Computed values

CsTlTeF₆ (space group P3) by r2SCAN shifted to the HSE06 gap -> lowest photon energy with direct absorption coefficient α_dir ≥ 1 μm⁻¹ 5.78 eV, computed absorption threshold measured from the band-gap energy 0.33 eV, lowest photon energy with direct absorption coefficient α_dir ≥ 10 μm⁻¹ 5.90 eV, α_dir(589 nm) 0.00 per μm, limiting efficiency of a 0.5-micrometre-thick solar cell based on the direct absorption spectrum 0.0 %
Sc3TaRu4 (space group I4/mmm) by r²SCAN -> ħω_p 5.76 eV, RMS Fermi velocity 7.01 ×10⁵ m/s, ρλ 11.1 ×10⁻¹⁶ Ω m², plasma frequency along the direction where it is lowest 5.57 eV, largest principal value of ωp 5.86 eV, ρλ along the most favorable axis 10.6 ×10⁻¹⁶ Ω m²
LiVO2 (space group C2/m) by r2SCAN+U -> V NQCC (absolute value) 7.84 MHz, highest V NQR frequency 1.55 MHz, Vzz(O) -0.72 ×10²¹ V/m², ηQ(O) 0.90, O NQCC (absolute value) 0.444 MHz, highest O NQR frequency 0.119 MHz
Cs2HgMnCl6 (space group Fm-3m) by r2SCAN+U+rVV10 -> magnitude of the Mn spin magnetic moment with spin-orbit coupling 4.44 Bohr magnetons
SrIr₃Ga₂ (space group P6/mmm) by r²SCAN -> computed band gap 0.00 eV
SrPdInGa (space group R3m) by r²SCAN -> Vzz(Sr) -3.27 ×10²¹ V/m², ηQ(Sr) 0.00, Sr NQCC (absolute value) 24.1 MHz, highest Sr NQR frequency 4.02 MHz, Vzz(Pd) 7.68 ×10²¹ V/m², ηQ(Pd) 0.00
Ba₂Pd₅Sb₄ (space group Fmmm) by r2SCAN+rVV10 -> ε″ (interband, 0.5 eV) 41, ε″ (interband, 0.75 eV) 35, ε″ (interband, 1 eV) 34, ε″ (interband, 1.25 eV) 25, ε″ (interband, 1.5 eV) 16, ε″ (interband, 2 eV) 13
Y₆Co₂Al (space group Immm) by r²SCAN -> Y 4d electron count per atom (filled states) 2.1, centre of gravity of the occupied Y 4d states with respect to the Fermi energy -1.44 eV, Co 3d electron count per atom (filled states) 7.9, centre of gravity of the occupied Co 3d states with respect to the Fermi energy -1.91 eV, Al 3p electron count per atom (filled states) 2.6, centre of gravity of the occupied Al 3p states with respect to the Fermi energy -1.54 eV